| Crystal | Symmetry | Functional | Mean Bader basin volume (Sc) [Å³] | Mean Bader basin volume (Hf) [Å³] | Mean Bader basin volume (Pd) [Å³] | Mean Bader basin volume (Pt) [Å³] |
|---|---|---|---|---|---|---|
| Sc-Hf-Pd-Pt compound ScHfPdPt | F-43m, cubic | DFT-r2SCAN | 10.3 | 13.8 | 21.8 | 26.0 |